First-principles data

HfF4 adsorbed on the Hf/N termination of HfN(100)
functional: rev-vdW-DF2
remark: this method missed its lab check on binding energies
harmonic Gibbs free energy of adsorption at 10 Pa and 200 °C: -1.89 eV
harmonic Gibbs free energy of adsorption at 10 Pa and 300 °C: -1.63 eV
harmonic Gibbs free energy of adsorption at 10 Pa and 400 °C: -1.36 eV

CH3NH2 adspecies on the Si termination of Mo5Si3(110)
functional: optB88-vdW//rev-vdW-DF2
remark: the same calculation in rev-vdW-DF2 missed its lab check on binding energies
harmonic Gibbs free energy of adsorption at 10 Pa and 200 °C: 0.16 eV
harmonic Gibbs free energy of adsorption at 10 Pa and 300 °C: 0.41 eV
harmonic Gibbs free energy of adsorption at 10 Pa and 400 °C: 0.65 eV

AlCl adspecies on the Al termination of NiAl(100)
functional: rev-vdW-DF2
remark: this method missed its lab check on binding energies
harmonic Gibbs free energy of adsorption at 10 Pa and 200 °C: -1.46 eV
harmonic Gibbs free energy of adsorption at 10 Pa and 300 °C: -1.22 eV
harmonic Gibbs free energy of adsorption at 10 Pa and 400 °C: -0.99 eV

AlCl3 adsorbed on Al/Ru-terminated RuAl(110)
functional: optB88-vdW//rev-vdW-DF2
remark: the same calculation in rev-vdW-DF2 missed its lab check on binding energies
harmonic Gibbs free energy of adsorption at 10 Pa and 200 °C: -1.03 eV
harmonic Gibbs free energy of adsorption at 10 Pa and 300 °C: -0.78 eV
harmonic Gibbs free energy of adsorption at 10 Pa and 400 °C: -0.54 eV

Al(iPr-amd)(CH3)2 adsorbed on Al/Cu-terminated θ-CuAl2(101), iPr-amd: N,N'-diisopropylacetamidinate
functional: optB88-vdW//rev-vdW-DF2
remark: the same calculation in rev-vdW-DF2 missed its lab check on binding energies
harmonic Gibbs free energy of adsorption at 10 Pa and 200 °C: 0.46 eV
harmonic Gibbs free energy of adsorption at 10 Pa and 300 °C: 0.79 eV
harmonic Gibbs free energy of adsorption at 10 Pa and 400 °C: 1.11 eV

Al(CH3CH(CH2)CH3)Br2 adsorbate on the Al-terminated ZrAl3(110) surface (D0₂₃ structure)
functional: rev-vdW-DF2
remark: this method missed its lab check on binding energies
harmonic Gibbs free energy of adsorption at 10 Pa and 200 °C: -0.79 eV
harmonic Gibbs free energy of adsorption at 10 Pa and 300 °C: -0.50 eV
harmonic Gibbs free energy of adsorption at 10 Pa and 400 °C: -0.22 eV

SiBrI3 adsorbed on Mo/Si-terminated tetragonal MoSi2(110)
functional: r²SCAN+rVV10//rev-vdW-DF2
remark: the same calculation in rev-vdW-DF2 missed its lab check on binding energies
harmonic Gibbs free energy of adsorption at 10 Pa and 200 °C: -1.66 eV
harmonic Gibbs free energy of adsorption at 10 Pa and 300 °C: -1.39 eV
harmonic Gibbs free energy of adsorption at 10 Pa and 400 °C: -1.12 eV

Ir(CH2CHCH2)(CO)3* on Ir(100)
functional: RPBE//rev-vdW-DF2
remark: the same calculation in rev-vdW-DF2 missed its lab check on binding energies
harmonic Gibbs free energy of adsorption at 10 Pa and 200 °C: -1.44 eV
harmonic Gibbs free energy of adsorption at 10 Pa and 300 °C: -1.12 eV
harmonic Gibbs free energy of adsorption at 10 Pa and 400 °C: -0.80 eV